{"compound": "chromium(110)/rutile-type titanium dioxide (100) interface", "method": "r2SCAN+rVV10", "remark": "this method failed a lab check: a work of adhesion's change between two substrates", "wetting angle [degrees]": 114}
{"compound": "BaSiN2(010) [Cmce] covered by bismuth(01-12) [R-3m]", "method": "r2SCAN+rVV10", "remark": "this method failed a lab check: work of separation", "ideal work of separation [J m-2]": 0.499}
{"compound": "InGaP2(100) [P-4m2] [zincblende (110)] covered by silver subfluoride (10-10) [P-3m1]", "method": "r2SCAN+rVV10", "minimum atom–atom distance between film and substrate [Å]": 2.16, "interface dipole potential [eV]": 0.0764}
{"compound": "yttrium oxide (110) [Ia-3] covered by silver(100) [Fm-3m]", "method": "r2SCAN+rVV10", "remark": "this method failed a lab check: work of separation", "ideal work of separation [J m-2]": 0.853}
{"compound": "neodymium diselenide (100) [P21/c] covered by zirconium disilicide (010) [Cmcm]", "method": "r2SCAN+rVV10", "remark": "this method failed a lab check: work of separation", "ideal work of separation [J m-2]": 1.50}
{"compound": "InGaO3(11-20) [P63/mmc] covered by magnesium silicon arsenide (101) [I-42d]", "method": "r2SCAN+rVV10", "ideal work of separation [J m-2]": 1.55, "minimum atom–atom distance between film and substrate [Å]": 1.93, "interface dipole potential [eV]": -0.0185}
{"compound": "gallium antimonide (110) [F-43m] on top of ZrCoBi(110) [F-43m], lattice match 2", "method": "r2SCAN+rVV10 with HSE06 band edges", "VBO (GaSb − ZrCoBi) [eV]": 0.526, "CBO (GaSb − ZrCoBi) [eV]": -0.155}
{"compound": "RhSi on BeTe(001)", "method": "r2SCAN", "specific interfacial energy [J m-2]": 1.54}
{"compound": "P-3m1 Ag2BaS2(10-11) on Pnma CsPbBr3(010)", "method": "r2SCAN+rVV10", "ideal work of separation [J m-2]": 0.510, "minimum atom–atom distance between film and substrate [Å]": 2.91, "interface dipole potential [eV]": -0.737}
{"compound": "Zr6N", "space_group": "P-31m, #162", "method": "r2SCAN", "V/N [Å³ per atom]": 20.7}
{"compound": "tungsten(100) [Im-3m] covered by niobium carbide (100) [Fm-3m]", "method": "r2SCAN+rVV10", "ideal work of separation [J m-2]": 6.39, "minimum atom–atom distance between film and substrate [Å]": 2.07, "work function of NbC minus that of W [eV]": -0.494}
{"compound": "scandium tantalate (010) [P2/c] on top of lithium hydroxide (001) [P4/nmm]", "method": "r2SCAN+rVV10 with HSE06 band edges", "VBO (ScTaO4 − LiOH) [eV]": 0.627, "CBO (ScTaO4 − LiOH) [eV]": 0.233}
{"compound": "iridium(111) [Fm-3m] on a Bi2GeTe4(0001) [R-3m] substrate", "method": "r2SCAN+rVV10 with HSE06 band edges", "remark": "this method failed a lab check: a barrier's change between two metals on one substrate", "p-type Schottky barrier height [eV]": 0.622}
{"compound": "Pm-3n W(100) on R-3m B(01-12)", "method": "r2SCAN+rVV10 with HSE06 band edges", "remark": "this method failed a lab check: a barrier's change between two metals on one substrate", "n-type Schottky barrier height [eV]": 1.03, "p-type Schottky barrier height [eV]": 1.02}
{"compound": "gallium arsenide (100) [F-43m] covered by molybdenum diselenide (0001) [P63/mmc], lattice match 2", "method": "r2SCAN+rVV10", "ideal work of separation [J m-2]": 0.319, "minimum atom–atom distance between film and substrate [Å]": 2.93, "interface dipole potential [eV]": -0.251}
{"compound": "Fm-3m NbN(100) on Pm-3m YMg(100)", "method": "r2SCAN+rVV10", "ideal work of separation [J m-2]": 2.15, "minimum atom–atom distance between film and substrate [Å]": 2.26, "work function of NbN minus that of YMg [eV]": 0.323}
{"compound": "P6/mmm LaGa2(0001) on R-3 ZnGeO3(0001)", "method": "r2SCAN+rVV10 with HSE06 band edges", "remark": "this method failed a lab check: a barrier's change between two metals on one substrate", "n-type Schottky barrier height [eV]": -0.158, "p-type Schottky barrier height [eV]": 4.62}
{"compound": "Ga2AsSb(110)/silver interface", "method": "r2SCAN with HSE06 band edges", "remark": "this method failed a lab check: a barrier's change between two contacts on one III–V crystal; this method failed a lab check: a barrier's change between two nitrides or other such compounds on Si or Ge", "n-type Schottky barrier height [eV]": 0.224, "p-type Schottky barrier height [eV]": 0.187}
{"compound": "K2Pt(111) [Fm-3m] on top of beryllium oxide (0001)A [P63mc]", "method": "r2SCAN+rVV10 with HSE06 band edges", "VBO (K2Pt − BeO) [eV]": 2.73, "CBO (K2Pt − BeO) [eV]": -5.04}
{"compound": "Ca3Ti2O7(100) [Cmc21] on top of zinc selenide (100) [F-43m]", "method": "r2SCAN+rVV10 with HSE06 band edges", "VBO (Ca3Ti2O7 − ZnSe) [eV]": -1.85, "CBO (Ca3Ti2O7 − ZnSe) [eV]": -0.156}
{"compound": "sodium bromide (100) [Fm-3m] covered by Si3Ge(210) [P-4m2] [diamond structure (310)]", "method": "r2SCAN+rVV10", "ideal work of separation [J m-2]": 0.287, "minimum atom–atom distance between film and substrate [Å]": 2.52, "interface dipole potential [eV]": 0.947}
{"compound": "InGaP2(100) [P-4m2] [zincblende (110)] covered by sodium chloride (100) [Fm-3m], lattice match 2", "method": "r2SCAN+rVV10", "ideal work of separation [J m-2]": 0.365, "minimum atom–atom distance between film and substrate [Å]": 2.82, "interface dipole potential [eV]": -1.33}
{"compound": "MgAu(111) [Pm-3m] on a barium disilicate (100) [Pnma] substrate", "method": "r2SCAN+rVV10 with HSE06 band edges", "remark": "this method failed a lab check: a barrier's change between two metals on one substrate", "n-type Schottky barrier height [eV]": 1.27, "p-type Schottky barrier height [eV]": 5.41}
{"compound": "niobium(110)/sodium tantalate (001) interface", "method": "r2SCAN+rVV10 with HSE06 band edges", "n-type Schottky barrier height [eV]": 0.0640}